Compound	Space group	Functional	Formation energy [eV/atom]
Pt2AgS3	P-3m1	SOGGA	-0.3
PtSe2 (platinum diselenide)	Pa-3, No. 205	rMS-RPBEl	-0.1